Computed values

Task: estimate the r2SCAN, from the optical spectrum result for cubic Mg1 Pt1 Y2 (space group Fm3̄m, cubic).
Answer: ω_p,intra 2.75 eV

Q: What does PBEsol, from the optical spectrum give for half-Heusler LiAuSb (wavelength: 633, thickness: 10)?
A: The ω_p,intra is 6.28 eV.

Q: What does r2SCAN+rVV10, from the optical spectrum give for hexagonal Cs1 I3 Sc1 (space group P6₃/mmc, hexagonal)?
A: The ω_p,intra is 1.74 eV.

Task: estimate the r2SCAN, from the optical spectrum result for orthorhombic Ca1 Hg1 Mg1 (space group Pnma, orthorhombic).
Answer: ω_p,intra 4.24 eV

Q: What does r2SCAN, from the optical spectrum give for Mg4Al3Ge4 (space group C2/m)?
A: The ω_p,intra is 4.49 eV.

Task: estimate the r2SCAN+rVV10, from the optical spectrum result for monoclinic Ba3 Ge3 H2 (space group C2/m, monoclinic) (wavelength: 633, thickness: 10).
Answer: ω_p,intra 1.57 eV

Task: estimate the r2SCAN, from the optical spectrum result for tetragonal ordered PdIn₀.₅Al₀.₅ (space group P4/mmm, tetragonal).
Answer: ω_p,intra 7.52 eV

Q: What does r2SCAN+rVV10, from the optical spectrum give for Lu2Ir2Al (space group Immm) (wavelength: 633, thickness: 10)?
A: The ω_p,intra is 3.96 eV.

Q: What does r2SCAN, from the optical spectrum give for orthorhombic Hg1 In1 Mg1 (space group Imm2, orthorhombic)?
A: The ω_p,intra is 8.31 eV.

Task: estimate the r2SCAN, from the optical spectrum result for tetragonal Ba1 Cu2 Si2 (space group I4/mmm, tetragonal).
Answer: ω_p,intra 5.36 eV

Task: estimate the r2SCAN, from the optical spectrum result for tetragonal Al2 Ba1 Si2 (space group I4/mmm, tetragonal).
Answer: ω_p,intra 2.93 eV

Task: estimate the r2SCAN, from the optical spectrum result for rhombohedral Ga1 Hf1 Mo8 (space group R3̄m, rhombohedral) (wavelength: 633, thickness: 10).
Answer: ω_p,intra 3.65 eV

Q: What does r2SCAN, from the optical spectrum give for tetragonal Ir4 Rb1 Si3 (space group P4/mmm, tetragonal) (wavelength: 633, thickness: 10)?
A: The ω_p,intra is 4.04 eV.

Q: What does r2SCAN, from the optical spectrum give for orthorhombic F6 I2 W1 (space group Fmm2, orthorhombic)?
A: The ω_p,intra is 3.57 eV.

Task: estimate the r2SCAN+rVV10, from the optical spectrum result for tetragonal Cl1 Ir1 Te1 (space group P4₂/mmc, tetragonal).
Answer: ω_p,intra 2.05 eV

Q: What does r2SCAN, from the optical spectrum give for Zr6RhTe2 (space group P-62m)?
A: The ω_p,intra is 3.21 eV.